Task: estimate the WC result for TaTeF₂ (space group P4/mmm).
Answer: electronic DOS in a window of about ±0.2 eV centered on the Fermi energy 0.500 states/eV per atom and average electron speed at the Fermi level 5.189 10⁵ m/s

Q: What does DFT (PBE) give for Heusler LiAg2Sn (space group Fm-3m)?
A: The electronic DOS in a window of about ±0.2 eV centered on the Fermi energy is 0.240 states/eV per atom, the average electron speed at the Fermi level is 11.57 10⁵ m/s, the direction-averaged ωp is 6.686 eV and the orientation-averaged ρλ product is 12.68 10⁻¹⁶ Ω m².

Q: What does PW91 give for MnCd₂ZnO₄ (space group P3m1) (keeping the MgCd₂ZnO₄ lattice)?
A: The electronic DOS in a window of about ±0.2 eV centered on the Fermi energy is 0.088 states/eV per atom, the spin polarization near EF is 57.06 % and the largest single-site spin moment (m_max) is 4.136 μB.

Task: estimate the DFT-LDA result for α-WB (ε_[001] = -4.5%, uniaxial).
Answer: electronic DOS in a window of about ±0.2 eV centered on the Fermi energy 0.305 states/eV per atom

Task: estimate the DFT (PBEsol) result for Mn₂PtPd₅ (space group P4/mmm) (keeping the Mn₂PtNi₅ lattice).
Answer: electronic DOS in a window of about ±0.2 eV centered on the Fermi energy 0.880 states/eV per atom, spin polarization near EF 40.66 % and largest single-site spin moment (m_max) 3.251 μB

Q: What does DFT (PBEsol) give for Au₅Ag₂ (space group R-3m) (+1.5% biaxial strain parallel to (0001))?
A: The electronic DOS in a window of about ±0.2 eV centered on the Fermi energy is 0.293 states/eV per atom.

Task: estimate the PBE+D3(BJ) result for PtBi2 (space group I4/mmm) (+2% biaxial strain in the (001) plane, other dimensions held).
Answer: electronic DOS in a window of about ±0.2 eV centered on the Fermi energy 0.467 states/eV per atom, energy relative to the unstrained structure 10.25 meV/atom and half-trace of the in-plane stress tensor (compression negative) 3.111 GPa

Task: estimate the r2SCAN meta-GGA result for PtCoB2 (space group I-4m2) (+1.5% biaxial strain in the (001) plane).
Answer: electronic DOS in a window of about ±0.2 eV centered on the Fermi energy 0.251 states/eV per atom

Q: What does RPBE give for α-Al?
A: The electronic DOS in a window of about ±0.2 eV centered on the Fermi energy is 0.399 states/eV per atom, the average electron speed at the Fermi level is 15.03 10⁵ m/s, the G_VRH is 30.61 GPa, the Young's modulus (Voigt–Reuss–Hill average) is 81.02 GPa, the elastic modulus C11 is 111.2 GPa and the elastic modulus C12 is 59.12 GPa.
Experimentally, Al (Fm-3m) has a shear modulus of 25 GPa (fcc, 298 K), a Young's modulus of 71 GPa (face-centered cubic), a C11 of 108 GPa (fcc) and a C12 of 63 GPa (single crystal, 300 K).

Q: What does DFT (PBEsol) give for Mo₅Cr₂ (space group Fmmm) (+2% (001) biaxial strain, out-of-plane dimension fixed)?
A: The electronic DOS in a window of about ±0.2 eV centered on the Fermi energy is 0.766 states/eV per atom and the half-trace of the in-plane stress tensor (compression negative) is 11.27 GPa.

Task: estimate the r²SCAN+rVV10 result for PbGeCTe (space group P3m1) (keeping the PbGeCSe lattice).
Answer: electronic DOS in a window of about ±0.2 eV centered on the Fermi energy 0.218 states/eV per atom and average electron speed at the Fermi level 13.01 10⁵ m/s

Task: estimate the DFT (PBE) result for HfNb₄C₂N₃ (space group R3m) (8 GPa).
Answer: electronic DOS in a window of about ±0.2 eV centered on the Fermi energy 0.313 states/eV per atom

Task: estimate the DFT (PBE) result for TiTaRu₂ (space group P4/mmm) (ε_[001] = +1%, uniaxial).
Answer: electronic DOS in a window of about ±0.2 eV centered on the Fermi energy 0.822 states/eV per atom, average electron speed at the Fermi level 3.160 10⁵ m/s, energy relative to the unstrained structure 0.287 meV/atom and uniaxial stress (+ tensile, − compressive) 1.070 GPa

Q: What does DFT (PBEsol) give for MnFeNi (space group I4mm) (-1.5% biaxial strain parallel to (001)) (remark: doubtful)?
A: The electronic DOS in a window of about ±0.2 eV centered on the Fermi energy is 1.188 states/eV per atom, the average electron speed at the Fermi level is 2.687 10⁵ m/s, the spin polarization near EF is -17.32 %, the largest single-site spin moment (m_max) is 1.651 μB, the energy relative to the unstrained structure is 5.828 meV/atom and the half-trace of the in-plane stress tensor (compression negative) is -5.901 GPa.

Q: What does WC give for cubic NbN?
A: The electronic DOS in a window of about ±0.2 eV centered on the Fermi energy is 0.461 states/eV per atom and the average electron speed at the Fermi level is 8.495 10⁵ m/s.

Q: What does revTPSS give for SiSn (space group Pm-3m)?
A: The electronic DOS in a window of about ±0.2 eV centered on the Fermi energy is 0.544 states/eV per atom and the average electron speed at the Fermi level is 14.00 10⁵ m/s.

Task: estimate the DFT (PBE) result for TaWCN (space group R3m).
Answer: electronic DOS in a window of about ±0.2 eV centered on the Fermi energy 0.322 states/eV per atom and average electron speed at the Fermi level 6.648 10⁵ m/s

Q: What does vdW-DF-cx give for CrPC (space group R-3m) (at 1 GPa)?
A: The electronic DOS in a window of about ±0.2 eV centered on the Fermi energy is 0.677 states/eV per atom.

Q: What does GFN1-xTB (tight binding) give for WTiSSe3 (space group P3m1)?
A: The electronic DOS in a window of about ±0.2 eV centered on the Fermi energy is 0.275 states/eV per atom.

Q: What does DFT (PBE) give for LaIn₂SiGe (space group I4mm)?
A: The electronic DOS in a window of about ±0.2 eV centered on the Fermi energy is 0.541 states/eV per atom.

Q: What does r2SCAN meta-GGA give for ordered RuCl₀.₅Br₂.₅ (space group Amm2)?
A: The electronic DOS in a window of about ±0.2 eV centered on the Fermi energy is 0.703 states/eV per atom.

Task: estimate the TPSS result for BiO2 (space group P42/mnm).
Answer: electronic DOS in a window of about ±0.2 eV centered on the Fermi energy 0.370 states/eV per atom

Q: What does r2SCAN meta-GGA give for Te (space group Pm-3m) (ε_[110] = -3%, uniaxial)?
A: The electronic DOS in a window of about ±0.2 eV centered on the Fermi energy is 0.554 states/eV per atom, the average electron speed at the Fermi level is 15.69 10⁵ m/s and the uniaxial stress (+ tensile, − compressive) is -0.574 GPa.

Task: estimate the DFT (PBEsol) result for a two-dimensional (2D) nanosheet of NbSe₂ (in-plane εxx = εyy = +3.6%).
Answer: electronic DOS in a window of about ±0.2 eV centered on the Fermi energy 0.944 states/eV per atom, energy relative to the unstrained structure 31.66 meV/atom and average in-plane stress σ2D (+ tensile, − compressive) 3.989 N/m

Q: What does DFT (PBE) give for Ti3HfCN3 (space group Amm2) (+1.5% biaxial strain in the (100) plane)?
A: The electronic DOS in a window of about ±0.2 eV centered on the Fermi energy is 0.380 states/eV per atom, the energy relative to the unstrained structure is 7.434 meV/atom and the half-trace of the in-plane stress tensor (compression negative) is 7.678 GPa.

Q: What does DFT (PBE) give for Pd₃CuSn₂ (space group Immm)?
A: The electronic DOS in a window of about ±0.2 eV centered on the Fermi energy is 0.424 states/eV per atom, the G_VRH is 25.47 GPa, the Young's modulus (Voigt–Reuss–Hill average) is 71.09 GPa, the ν (Hill average) is 0.395, the longitudinal sound velocity vl (polycrystalline) is 3.924 km s⁻¹ and the S-wave velocity of the polycrystalline material is 1.632 km s⁻¹.

Q: What does DFT (PBEsol) give for B20 NiSi (space group P213)?
A: The electronic DOS in a window of about ±0.2 eV centered on the Fermi energy is 0.329 states/eV per atom.

Q: What does r2SCAN meta-GGA give for TaSi₃C₂Ge₂ (space group P3m1) (12 GPa)?
A: The electronic DOS in a window of about ±0.2 eV centered on the Fermi energy is 0.342 states/eV per atom.

Task: estimate the LDA (VWN) result for ZrCu (space group P-6m2).
Answer: electronic DOS in a window of about ±0.2 eV centered on the Fermi energy 0.942 states/eV per atom and average electron speed at the Fermi level 3.518 10⁵ m/s

Q: What does r2SCAN meta-GGA give for Ba₃LaPb₂ (space group Immm)?
A: The electronic DOS in a window of about ±0.2 eV centered on the Fermi energy is 0.844 states/eV per atom.

Task: estimate the WC result for Pt6GaPb (space group P4/mmm) (+0.5% biaxial strain in the (100) plane).
Answer: electronic DOS in a window of about ±0.2 eV centered on the Fermi energy 0.508 states/eV per atom

Q: What does r2SCAN meta-GGA give for PtCu (space group Pm-3m)?
A: The electronic DOS in a window of about ±0.2 eV centered on the Fermi energy is 0.986 states/eV per atom and the average electron speed at the Fermi level is 3.325 10⁵ m/s.